DFT results

formula & symmetry & system & theory & result \\
\hline
AlCu$_{2}$InS$_{4}$ & I$\bar{4}$, tetragonal & on the lattice of Cu2InAlSe4 & GGA-PBEsol & mean distance to the nearest neighbour 2.414 Å; mean distance from the S site to its 4 nearest neighbours 2.454 Å \\
TiWO5 & Pm & on the lattice of HfWO5 & r2SCAN meta-GGA & mean distance to the nearest neighbour 1.863 Å; mean distance from the Ti site to its 6 nearest neighbours 2.101 Å \\
covellite copper monosulfide & P6$_{3}$/mmc, hexagonal & +3.6% uniaxial strain along [0001], other dimensions held & GGA-PBE & mean distance to the nearest neighbour 2.220 Å; shortest distance from S to its first shell of neighbours 2.133 Å; longest distance from S to its first shell of neighbours 2.442 Å \\
HfO$_{8}$Zr$_{3}$ & I$\bar{4}$2m, tetragonal & +1.5% uniaxial strain along [110], other dimensions held & GGA-PBEsol & mean distance to the nearest neighbour 2.071 Å; shortest distance from Zr to its first shell of neighbours 2.073 Å; longest distance from Zr to its first shell of neighbours 2.095 Å \\
delta′-NbN & P63/mmc & -3% biaxial strain in the (10-10) plane, other dimensions held & GGA-PBEsol & mean distance to the nearest neighbour 2.142 Å; shortest distance from N to its first shell of neighbours 2.142 Å; longest distance from N to its first shell of neighbours 2.158 Å \\
AuGe$_{2}$NiZn$_{2}$ & R3m, rhombohedral & on the lattice of PtAuZn2Ge2 & GGA-PBEsol & mean distance to the nearest neighbour 2.480 Å; mean distance from the Ni site to its 8 nearest neighbours 2.497 Å \\
AlGaO$_{3}$ & Cm, monoclinic & +2% uniaxial strain along [001], other dimensions held & GGA-PBEsol & mean distance to the nearest neighbour 1.838 Å; shortest distance from Ga to its first shell of neighbours 1.828 Å; longest distance from Ga to its first shell of neighbours 2.062 Å \\
Al$_{6}$TiW & C2/m, monoclinic & +3% uniaxial strain along [010], other dimensions held & r2SCAN meta-GGA & mean distance to the nearest neighbour 2.721 Å; shortest distance from Ti to its first shell of neighbours 2.725 Å; longest distance from Ti to its first shell of neighbours 2.856 Å \\